Simulation summary

HfSeTe in P3m1, sheet, 1 layer / optB88-vdW / density of states within about 0.2 eV of the Fermi level: 0.210 states/eV per atom
Rh₃Al(0001) surface in No. 194, film thickness 6.5 Å / PBEsol / density of states within about 0.2 eV of the Fermi level: 1.335 states/eV per atom
TiAu₃(100) surface in No. 139, film thickness 4.3 Å / PBEsol / density of states within about 0.2 eV of the Fermi level: 0.930 states/eV per atom / spin polarisation near the Fermi level: 31.61 % / largest spin moment on one atom: 0.543 μB
CoNiSi₄(101) surface in No. 123, film thickness 6.2 Å / PBE (remark: doubtful) / density of states within about 0.2 eV of the Fermi level: 0.222 states/eV per atom
rhombohedral Sb in R-3m / PBEsol (remark: doubtful) / density of states within about 0.2 eV of the Fermi level: 0.087 states/eV per atom
InLiO(110) surface in No. 123, film thickness 8.6 Å / PBEsol / density of states within about 0.2 eV of the Fermi level: 0.167 states/eV per atom
CuAl₃(010) surface in No. 12, film thickness 5.6 Å / PBEsol (remark: doubtful: the k-mesh, or the interpolation on it, may be too coarse) / density of states within about 0.2 eV of the Fermi level: 0.398 states/eV per atom
Zr₄CoAu(100) surface in No. 97, film thickness 13.3 Å / RPBE / density of states within about 0.2 eV of the Fermi level: 1.301 states/eV per atom
TiSnSe₄ in No. 12, free-standing 2D crystal, 1 monolayer / PBE+D3(BJ) / density of states within about 0.2 eV of the Fermi level: 0.213 states/eV per atom
fcc Ti(110) surface, film thickness 8.6 Å / PBE / density of states within about 0.2 eV of the Fermi level: 1.486 states/eV per atom
Hf₄CN₃(112̄0) surface in No. 166, film thickness 4.8 Å / revPBE / density of states within about 0.2 eV of the Fermi level: 0.539 states/eV per atom
HfWO₄(100) surface in No. 65, film thickness 6.8 Å / r²SCAN / density of states within about 0.2 eV of the Fermi level: 0.250 states/eV per atom
CrB-type NiB / r²SCAN / density of states within about 0.2 eV of the Fermi level: 0.262 states/eV per atom / mean Fermi velocity: 5.219 10⁵ m/s
Ag(110) surface, film thickness 5.7 Å / revPBE (remark: doubtful) / density of states within about 0.2 eV of the Fermi level: 0.304 states/eV per atom
AlB₂ in No. 191 / LDA / density of states within about 0.2 eV of the Fermi level: 0.125 states/eV per atom
Ge₇C(010) surface in No. 8, film thickness 9.5 Å / PBE+D3 / density of states within about 0.2 eV of the Fermi level: 0.243 states/eV per atom
MoGeSi(110) surface in No. 107, film thickness 6.8 Å / LDA / density of states within about 0.2 eV of the Fermi level: 0.705 states/eV per atom
Hf₂Ag(001) surface in No. 139, film thickness 11.8 Å / PBE / density of states within about 0.2 eV of the Fermi level: 1.425 states/eV per atom
TiWSi₄(110) surface in No. 22, film thickness 4.0 Å / PBE / density of states within about 0.2 eV of the Fermi level: 0.576 states/eV per atom
CdCu₂(110) surface in No. 139, film thickness 6.5 Å / PBE / density of states within about 0.2 eV of the Fermi level: 0.419 states/eV per atom
LaMn2Si2 in I4/mmm, (101) surface, 7.4 Å film / PBE / density of states within about 0.2 eV of the Fermi level: 0.802 states/eV per atom / spin polarisation near the Fermi level: -6.51 % / largest spin moment on one atom: 2.769 μB
WC-type NbN in P-6m2, (11-20) surface, 5.9 Å film / r²SCAN / density of states within about 0.2 eV of the Fermi level: 0.609 states/eV per atom
CdMnSSe in R3m, (11-20) surface, 7.6 Å film / LDA (remark: not the ground state) / density of states within about 0.2 eV of the Fermi level: 0.166 states/eV per atom / spin polarisation near the Fermi level: 0.73 % / largest spin moment on one atom: 4.620 μB
Sn₂GeSi, thin film exposing the (010) face, thickness t ≈ 8 Å (ordered-cell indices), Pb substitution at the outermost Ge sites / WC / density of states within about 0.2 eV of the Fermi level: 0.463 states/eV per atom